DFT results

optB86b-vdW predicts that a parallel bilayer of BN in Ab Ab stacking (0.5 GPa out-of-plane compression, bottom-to-top site notation, anions capitalized) (remark: not checked against measurements; sensitive to the choice of valence shells) has an energy (enthalpy) relative to Ab Bc stacking of 32.21 meV per unit cell and a vertical distance between the nearest atomic planes of adjacent layers of 3.492 angstrom.
r²SCAN predicts that Zn-substituted polar orthorhombic Hf₀.₅Zr₀.₅O₂ with Zn on 3.12% of cation sites and 1.56% of the O sites vacant to compensate it (unstressed, one Zr₁₆Hf₁₅ZnO₆₃ special quasi-random structure, single-domain, long axis labelled 1, positive 3 along the polarization relative to the fluorite parent phase) (remark: not checked against measurements) has a second-order elastic constant C11 of 347 GPa, a second-order elastic constant C22 of 384 GPa, a second-order elastic constant C33 of 387 GPa, a second-order elastic constant C23 of 127 GPa, a second-order elastic constant C13 of 104 GPa and a second-order elastic constant C12 of 132 GPa.
r2SCAN+rVV10 predicts that the reaction H2S(g) → SH* + H* (dissociative adsorption; SH goes to the In atom and H to the P atom) at two bonded surface atoms (bare In and bare P) on clean InP(110) (1.47 nm² cell) (remark: not checked against measurements) has an initial-state adsorption energy ΔE_ads (negative if energetically favourable) of -0.89 eV and an E(product) − E(separated reactants) of -1.16 eV.
ωB97M-V//ωB97X-D3(BJ) predicts that gaseous Ru(OMe)⁻ (anion of: methoxoruthenium) (remark: a ground state's spin is unsure) has a multiplicity of the most stable spin state of 5.
r²SCAN predicts that Ag impurity at the Σ5 (210)[001] symmetric tilt grain boundary in face-centered cubic Cu (Γ = 1/0.86 atoms/nm²) (remark: only its sign was checked against measurements) has a Δ(2γ_int) per solute atom in the Rice-Wang model, solute at its most stable site on either fracture surface (negative = embrittling) of -0.26 eV and a work of separation with solute minus that without, per area (solute at the most stable site of either fracture surface) of -0.05 J/m².
r2SCAN+rVV10 gives the reaction 1/2 I2(g) → I(surface) on platinum (111) surface, bare before adsorption, with 1.2 × 10¹⁴ I atoms/cm² adsorbed (0.80 nm² supercell) (remark: this method missed its lab check; r2SCAN+rVV10's magnetism here may be an artefact) a mean ΔE_rxn from zero up to this coverage of -2.07 eV.
PBE0-D3(BJ)/SMD//B3LYP-D4 gives the aqueous cleavage of the Si-H bond of Si-H at a corner of a ten-atom cage cut from silicon and capped with H, as on a (111) face (a cluster model of silicon) by OH⁻ (3 added explicit waters, c(etchant) = 1 mol/L, along the associative path) (remark: this method missed its lab check; the change with temperature is unreliable) a log10 of the reaction rate per bond in 1/s from the Eyring equation at 80 °C with 1 M etchant of -2.5.
r2SCAN ΔSCF gives the metal atom (of those within 4 Å) whose 1s level changes most at interstitial H (charge +1) in a-InGaZnO₄ (low density, 4.75 g/cc) (remark: not checked against measurements; a learned potential made the glass; without the cell's charged background, about 0.2 eV higher per unit of positive charge; some sites aren't minima in HSE06; some sites include a lasting rearrangement of the glass) an average Zn 2p binding energy shift for 11 sites occupied by Zn, with respect to the Zn average in the defect-free film of 0.36 eV, a lowest shift in Zn 2p core-electron binding energy (ΔCEBE) among 11 zinc sites, measured from the zinc mean in the defect-free film of -0.20 eV, a maximum ΔE_B(Zn 2p) over 11 Zn-occupied sites, referenced to the mean for Zn in the defect-free film of 0.91 eV, a Zn 2p ⟨ΔE_b⟩ over the 4 sites with bonds to 3 O (zero at the mean Zn binding energy of the film without defects) of 0.63 eV and a Zn 2p ⟨ΔE_b⟩ over the 7 sites with bonds to 4 O (zero at the mean Zn binding energy of the film without defects) of 0.20 eV.
scalar-relativistic r2SCAN gives the Cs–Pt pair (neutral atoms, isolated) (lowest-energy electronic state found) a HOMO level at 0.9 Å separation of -2.73 eV, a HOMO level at 1 Å separation of -2.64 eV, a HOMO level at 1.1 Å separation of -2.71 eV, a HOMO level at 1.2 Å separation of -2.85 eV, a HOMO level at 1.3 Å separation of -3.00 eV and a HOMO level at 1.4 Å separation of -3.13 eV.
rev-vdW-DF2 predicts that CH3N(CH3)CH2CHN(CH3)CH3 adsorbed on Al/Ni-terminated NiAl(110) has a smallest bond length between N of the adsorbate and Al of the surface of 2.14 angstrom, a smallest bond length between C of the adsorbate and Ni of the surface of 2.01 angstrom, a maximum C–N bond distance in the adsorbate of 1.53 angstrom and an internal C-C bond length of the adsorbate of 1.53 angstrom.
HSE06 on r2SCAN geometries gives an O atom (bonded to 1 In, 1 Ga and 2 Zn; 3.54 Å from the defect) at interstitial H (charge +1; as a hydroxyl; nearest metals Zn at 2.4 Å, Zn at 2.4 Å, In at 2.7 Å, In at 2.8 Å and In at 2.8 Å) in amorphous In-Ga-Zn oxide (In:Ga:Zn = 2:1:3) (remark: such values missed their lab check; a learned potential made the glass) a NQCC C_Q for ¹⁷O of -2.72 MHz.
r2SCAN on r2SCAN+rVV10 geometries gives one N2 molecule in hydrogenated amorphous silicon-carbon alloy (a-SiC:H) with 42 at.% H (model composition Si₄₀C₄₄H₆₀) (guest in the most stable position of one cell, its centre 2.08 Å from the nearest atom of the empty glass, nearest guest–host pair N–H at 2.01 Å) (remark: not checked against measurements; the glass is a bond-switching model) a ΔE_sol (free gas → dissolved state, negative if exothermic) of 0.60 eV.
r2SCAN+rVV10 gives H₂O on a distorted clean cubic TaN(100) surface (coverage 0.65 per nm², reacted: split into OH (on Ta) and H (on N), 1 O-H bond opened) (remark: this method missed its lab check; the thin slab distorts; the surface is metastable, as it has a lower form; other products may be lower) a reactive adsorption energy from the gas (negative if exothermic) of -3.28 eV.
transition-state theory on r2SCAN-D4//PBE0-D3(BJ) gives the gas-phase reaction SnH3(SH) → SnH2 + H2S (remark: not checked against measurements) a common logarithm of the unimolecular rate coefficient in the high-pressure limit (s⁻¹), 200 °C of -4.6, a common logarithm of the unimolecular rate coefficient in the high-pressure limit (s⁻¹), 300 °C of -1.4 and a common logarithm of the unimolecular rate coefficient in the high-pressure limit (s⁻¹), 400 °C of 0.8.
r2SCAN molecular dynamics predicts that one impact of a neutral 15 eV He atom on clean (100) surface of tungsten (normally incident, aimed 1.87 Å from one top-layer W atom and 1.94 Å from another, substrate temperature 0 K, depths relative to the highest substrate atom, negative above it) (remark: one trajectory, not a mean) has a slab KE at t = 0.5 fs of 0.00 eV, a slab KE at t = 2.9 fs of 0.00 eV, a slab KE at t = 5.4 fs of 0.00 eV, a slab KE at t = 7.9 fs of 0.00 eV, a slab KE at t = 10.6 fs of 0.01 eV and a slab KE at t = 13.6 fs of 0.05 eV.
GGA-PBEsol predicts that the point defect Zr_{Fe} in bcc iron (remark: the same calculation in RPBE missed its lab check) has a trace of the relaxation volume tensor of 9.7 Å3, a slope of the defect formation energy versus biaxial strain in the (110) plane (tensile positive) of -169 meV/% and a slope of defect formation energy vs. axial tensile strain, uniaxial stress in the [100] direction of -42 meV/%.
harmonic transition-state theory on rev-vdW-DF2 gives the BO(a) → B(a) + O(a) dissociation step on the Ru(0001) facet (remark: this method missed its lab check on barriers) a log10(k_f/s⁻¹) at 200 °C of -7.7, a log10(k_f/s⁻¹) at 300 °C of -4.2, a log10(k_f/s⁻¹) at 400 °C of -1.8 and a common logarithm of the rate constant of the back reaction in s⁻¹ per site, at 300 °C and unit coverages of 0.0.
HSE gives V_O + 2 Cl near the amorphous SiO₂/amorphous InGaZnO₄ interface, model 2 (a-InGaZnO₄ side of interface 1, d = 1.2 Å) (remark: one site in one model; the defect moves or rebonds away from this site; a nearby site is lower; a lower structure may be missing; includes a wider rearrangement of the stack; not checked against measurements) a ΔE of the passivation reaction with Cl₂ molecules as reference, E_F = midgap of a-InGaZnO₄ (ΔE < 0 exothermic) of 0.24 eV and an energy of the passivation reaction with 2 HCl that releases H₂ (negative = exothermic), E_F at midgap of amorphous InGaZnO₄ of 2.20 eV.
r2SCAN on HSE06 geometries predicts that interstitial C in diamond cubic Si (Fd-3m) (charge +1, spin 1/2, about C2v symmetry, nucleus: C with 3 Si at 1.77 to 1.85 Å, part of the defect and with the most spin) (remark: in a test radical the isotropic part was over 25% off the all-electron value) has an isotropic HFCC for ¹³C of 100 MHz and an anisotropic ¹³C HFC A_aniso (A∥ = A_iso + 2A_aniso) of 49.5 MHz.
HSE06//r2SCAN+rVV10 predicts that the reaction HF(g) → F(surface) + 1/2 H2(g) on germanium (100) surface, initially bare with p(2×2) buckled dimers, with 9.4 × 10¹⁴ F atoms/cm² adsorbed (1.28 nm² supercell) (remark: r2SCAN+rVV10 missed its lab check on metals; a rebuilt layer, which a real surface needn't reach) has a mean ΔE_rxn from zero up to this coverage of -0.59 eV.
transition-state theory on rev-vdW-DF2//r2SCAN+rVV10 predicts that dicarbonyl(cyclopentadienyl)(ethyl)ruthenium adsorbed on a-Si₃N₄ surface bearing 4.3 NH₂ groups and 4.3 NH groups per nm² (surface cell area 1.16 nm²) (remark: not checked against measurements; one patch of a glass that a learned potential made; the slab has a lower form) has an Arrhenius activation energy of molecular desorption at 250 °C of 0.59 eV, a log10 of the rate coefficient for molecular desorption in s⁻¹ at 150 °C of 10.6, a log10 of the rate coefficient for molecular desorption in s⁻¹ at 250 °C of 12.0 and a log10 of the rate coefficient for molecular desorption in s⁻¹ at 350 °C of 12.9.
HSE predicts that an N vacancy near the interface of Si3N4 on the polar faces of GaN (1.4 Å into the GaN from interface 1, the Ga face, (0001), of GaN against Si3N4, at a site bonded to 4 Ga) (remark: one site in one model; a metastable level; this method missed its lab check) has a (+3/+2) charge transition level above the VBM of GaN of 0.53 eV, a distance below the GaN CBM of the Fermi level at which charge states +3 and +2 have equal formation energy of 2.68 eV, an ε(+3/+2) − E_VBM, a-Si₃N₄ of -0.01 eV, a CTL (+3/+2) depth below the a-Si₃N₄ CBM of 4.45 eV, a (+2/+1) charge transition level above the VBM of GaN of 0.36 eV and a distance below the GaN CBM of the Fermi level at which charge states +2 and +1 have equal formation energy of 2.85 eV.
ωB97M-V//ωB97X-D3(BJ) predicts that electron-impact polar dissociation of Sn(O₂CH) gas to O₂CH⁻ + Sn⁺ (remark: not checked against measurements) has a thermodynamic threshold (T = 0 K) of 7.69 eV.
HSE06 on r2SCAN geometries gives an O atom (bonded to 3 In and 1 Ga; 3.28 Å from the defect) at an O vacancy (charge 0; the missing O was bonded to 3 In; nearest metals In at 1.8 Å, In at 1.8 Å, In at 3.0 Å, In at 3.2 Å and In at 3.5 Å) in amorphous oxide with a metal composition of In:Ga:Zn = 10:1:1 (remark: such values missed their lab check; a learned potential made the glass) a NQCC C_Q for ¹⁷O of -0.74 MHz.
r2SCAN on r2SCAN+rVV10 geometries gives substitutional In on the Ga site at the 180° domain wall lying in the (213̄0) plane of wurtzite GaN (IDB* domain wall, kink-to-kink distance 2½ cells, step carried by the kinks already present, charge state q = 0, planar defect density of 1 per 87 Å² of wall) (remark: not checked against measurements) a defect–domain-wall binding energy (positive = attractive) of 0.018 eV and an abs(ΔE) between the two domains of 0.000 eV.
one-shot HSE06 on r2SCAN+rVV10 orbitals and geometries predicts that an unsupported (100) nanosheet of 6 cation layers taken from the Pbcn polymorph of SnO₂ (isostructural with α-PbO₂) (reference cell for hkl: 4.7 × 5.7 × 5.2 Å, adsorbate loading per face: 2 HF per 30 Å²) (remark: not checked against measurements; sensitive to the arrangement of H; the k-mesh can miss a band edge) has a VBM depth below the mean vacuum level of the two faces of 9.53 eV.
r2SCAN-D4//ωB97X-D3(BJ) predicts that the gas-phase dissociative electron attachment e⁻ + Ru(CO)3(OH2) → Ru(CO)2(OH2)⁻ + CO (remark: not checked against measurements) has a thermodynamic threshold (T = 0 K) of 0.82 eV.
ωB97X-D3(BJ) gives the pre-reaction complex of the gas-phase protolysis MoCl₅ + HCOOH → Mo(HCOO)Cl₄ + HCl (doublet state) a distance between the Mo and Cl atoms whose bond is broken in the reaction of 2.40 angstrom, a Mayer bond order (MBO) of the Mo–Cl bond cleaved during the reaction of 0.87, a distance between the H and O atoms whose bond is broken in the reaction of 1.00 angstrom, a Mayer bond order (MBO) of the H–O bond cleaved during the reaction of 0.85, a separation of the molybdenum and oxygen atoms between which the reaction forms a bond of 2.24 angstrom and a Mayer bond order for the molybdenum–oxygen bond established in the course of the reaction of 0.31.
HSE06-D3(BJ)//r2SCAN+rVV10 with a CCSD(T) cluster correction predicts that the etch step (*O)3SiH + HF(g) + NH3(g) → (*O)3SiF + H2(g) + NH3(g) (HF replacing H, with NH3 as the proton's relay) on α-cristobalite SiO2(101) with 4.9 Si-H per nm² (cell area 1.63 nm²) (remark: not checked against measurements) has a simultaneous adsorption energy of both reactant molecules (below zero when bound) of -0.79 eV, a reaction energy from separated reactants to separated products of -1.44 eV, an E(adsorbed products) − E(separated reactants) of -1.70 eV and a desorption energy E_des of both gas-phase products of 0.26 eV.
ωB97X-D3(BJ) gives the reactant complex (RC) for MoOF₄ + SiH₃OH → MoO(OSiH₃)F₃ + HF in the gas phase (singlet; second reactant: a molecular model of a lone silanol, in its smallest model; surface modeled: silica) a distance between the Mo and F atoms whose bond is broken in the reaction of 1.85 angstrom, a Mayer bond order (MBO) of the Mo–F bond cleaved during the reaction of 0.89, a distance between the H and O atoms whose bond is broken in the reaction of 0.96 angstrom, a Mayer bond order (MBO) of the H–O bond cleaved during the reaction of 0.93, a separation of the molybdenum and oxygen atoms between which the reaction forms a bond of 2.37 angstrom and a Mayer bond order for the molybdenum–oxygen bond established in the course of the reaction of 0.24.
r2SCAN+rVV10 predicts that wurtzite AlN co-doped with Be (8.33% of cation sites) and Si (8.33% of cation sites) (0 GPa, Al₄₀Be₄Si₄N₄₈ quasirandom supercell, single configuration) (remark: this method missed its lab check) has an electromechanical coupling coefficient k_t² of 5.8 %.
DD-RSH-CAM predicts that the point defect Ta_{Hf} in t-hafnium oxide (remark: this charge state isn't settled) has a nearest-neighbour distance d_NN of Ta (neighbour: O), charge +1 of 1.93 angstrom, a Δr(Ta) from the lattice site, q = +1 of 0.00 angstrom, a nearest-neighbour distance d_NN of Ta (neighbour: O), charge 0 of 2.01 angstrom, a Δr(Ta) from the lattice site, q = 0 of 0.01 angstrom, a nearest-neighbour distance d_NN of Ta (neighbour: O), charge -1 of 2.14 angstrom and a Δr(Ta) from the lattice site, q = -1 of 0.00 angstrom.